Simulation summary

| Crystal | Symmetry | Case | Functional | DFT-PBE atomic volume [Å3/atom] | PBE formation energy [eV per atom] |
|---|---|---|---|---|---|
| hexagonal RhRu3B6 | P-6m2, no. 187 | compare: mixture | GGA-PBE | 9.51 | -0.295 |
| hexagonal NiAcSb | P6_3/mmc, no. 194 | compare: mixture | GGA-PBE | 25.90 | -0.814 |
| monoclinic AlLiS4 | P2_1/c, no. 14 | compare: mixture | GGA-PBE | 17.20 | -0.741 |
| tetragonal IrLaP | I4_1md, no. 109 | compare: structure | GGA-PBE | 20.78 | -1.190 |
| monoclinic Sn2Cu2Ba | C2/m, no. 12 | compare: mixture | GGA-PBE | 24.67 | -0.354 |
| orthorhombic PtCaBa | Pnma, no. 62 | compare: mixture | GGA-PBE | 31.21 | -0.691 |